Simulation summary

Hf₂ZrTiO₈ [P4̄2m, no. 111], (001) biaxial strain, ε = -0.5% by r2SCAN (remark: doubtful) -> hole mass (harmonic mean over directions) 2.496 m_e
RbKLi₂Cd₂Te₄ [C222, no. 21] by r2SCAN (remark: doubtful) -> hole mass (harmonic mean over directions) 0.529 m_e
Pb₄CdS₅ [R3̄m, no. 166] by r2SCAN -> hole mass (harmonic mean over directions) 0.261 m_e
Mg₄S₂I₃Br [Cm, no. 8] by PBEsol+D3 -> hole mass (harmonic mean over directions) 0.520 m_e
Lu2ScAlO6 [C2/m] by WC -> hole mass (harmonic mean over directions) 1.188 m_e
CH6BF4N3 [R3m], at 6 GPa by GAM -> hole mass (harmonic mean over directions) 2.770 m_e
CsRbNa₂Cd₂O₄ [C2, no. 5], +2.4% biaxial strain parallel to (001), zero out-of-plane strain by r2SCAN -> hole mass (harmonic mean over directions) 1.475 m_e, energy relative to the unstrained cell 7.061 meV/atom, mean in-plane stress, positive in tension 2.449 GPa
ilmenite-type nickel titanium trioxide by HLE17 -> hole mass (harmonic mean over directions) 1.621 m_e, largest spin moment on one atom 1.582 μB; vs expt.: ordered moment 2.25 μB (ilmenite, for Ni)
diantimony trisulfide (Sb₂S₃) [R3̄c, no. 167], at a pressure of 0.5 GPa by LDA -> hole mass (harmonic mean over directions) 0.820 m_e
ZrMoWO₈ [Cm, no. 8], under uniaxial strain of +1.5% in the [010] direction by GLLB-SC (remark: doubtful) -> hole mass (harmonic mean over directions) 2.367 m_e
KYHfTiO6 [F-43m] by PBEsol (remark: doubtful) -> hole mass (harmonic mean over directions) 1.199 m_e
CS2 [Pbcn], at 1 GPa by r²SCAN+D3(BJ) -> hole mass (harmonic mean over directions) 0.998 m_e